Calculated properties

CsCl-type TiCo, +1% biaxial strain in the (110) plane by r2SCAN => wavenumber of the lowest-lying optical phonon at the Brillouin zone centre (negative if imaginary) 233.2 1/cm
NaLiZnSe2 (space group P3m1) by SCAN+rVV10 => theoretical smallest direct gap 1.698 eV
AuGa7 (space group Fm-3m) by PET-OMat-S (machine-learned potential) => C11 48.81 GPa, C12 59.09 GPa, C44 2.93 GPa
CsVOCl4 (space group C2) by WC => heat of formation -1.66 eV per atom
reidite (zirconium silicate) (space group I41/a), +2.4% biaxial strain in the (001) plane by HSE06 => lattice strain perpendicular to the (001) planes -2.118 %
SrMgIrGa (space group R3m) by MACE-MPA-0 (machine-learned potential) => C44 19.21 GPa, ν (Hill average) 0.293, longitudinal acoustic velocity (polycrystalline average) 3.295 km s⁻¹, transverse sound velocity v_t of the polycrystalline aggregate 1.784 km s⁻¹, Debye temperature (elastic) 205.7 K
AuSBr (space group P-1) by optB88-vdW => cell volume per atom 25.9 Å3/atom
In4P2AsSb (space group P-42m) by LDA => wavenumber of the lowest-lying optical phonon at the Brillouin zone centre (negative if imaginary) 47.91 1/cm
MoW2Co (space group Ama2) by EAM (force field) => cell volume per atom 15.5 Å3/atom
γ-TiCu (space group P4/nmm), +3% biaxial strain in the (110) plane by r²SCAN+D3(BJ) => theoretical E_g 0.00 eV
Mg6Zr2NbPb3 (space group C2/m) by optB86b-vdW => N(E) within ~0.4 eV of E_F 0.555 states/eV per atom
CaIn2O4 (space group P21/m) by MACE-MPA-0 (machine-learned potential) => incompressibility 89 GPa